First-principles data

1. W₃Al in Immm, #71: DFT-PBE longest distance from Al to its first shell of neighbours 3.209 Å
2. ordered Ga₀.₂Al₀.₈Sb in Imm2, #44: DFT-PBEsol longest distance from Al to its first shell of neighbours 2.671 Å
3. AlTaO4 in Cmc21: DFT-PBEsol longest distance from Al to its first shell of neighbours 1.917 Å
4. In3AlGaAs5 in Cm, -0.5% uniaxial strain along [010]: DFT-PBEsol longest distance from Al to its first shell of neighbours 2.479 Å, mean transverse strain 0.134 %
5. GaAl₂N₃ in Cm, #8, -3.6% axial strain in the [100] direction: DFT-PBE longest distance from Al to its first shell of neighbours 1.907 Å, mean transverse strain 0.865 %
6. Ga3AlSbPAs2 in Pm, +1.5% biaxial strain in the (001) plane: DFT-PBEsol longest distance from Al to its first shell of neighbours 2.500 Å, strain normal to the (001) plane -0.794 %
7. Sc₅InAlN₇ in Cm, #8, biaxially strained by -0.8% in the (001) plane: DFT-r2SCAN longest distance from Al to its first shell of neighbours 2.156 Å, strain normal to the (001) plane 0.387 %
8. YAlO₃ in Imma, #74: DFT-r2SCAN longest distance from Al to its first shell of neighbours 1.909 Å
9. ordered Y₃In₀.₅Al₀.₅N₄ in C2/m, #12, -0.75% axial strain in the [100] direction: DFT-PBEsol longest distance from Al to its first shell of neighbours 2.261 Å, mean transverse strain 0.164 %